α-quartz silica, Bi on the Si site, charge 0, spin 1/2, about C1 symmetry, nucleus: O with 1 Si at 1.62 Å and 1 Bi at 2.11 Å, with the most spin by HSE (remark: the sign means little, as η is near 1) -> CQ(¹⁷O) -5.73 MHz, quadrupole asymmetry parameter 0.96
hydroxylated m-HfO₂(1̄11) slab with 2.3 singly coordinated and 2.3 bridge-bonded OH groups per nm² of surface, C atom (in C12H30N4W; bonded to 3 H and N; C-N 1.48 Å) of reacted W(NtBu)2(NMe2)2 (turned into C12H31N4OW (with OH from the slab, on Hf and O)), 0.57 nm⁻² coverage by PBEsol ΔSCF on r2SCAN+rVV10 geometries (remark: its lab check passed, but had no case like this; other products may be lower) -> C 1s binding energy (referenced to the vacuum level of the adsorbate-free surface, calibrated to one measured line) 289.56 eV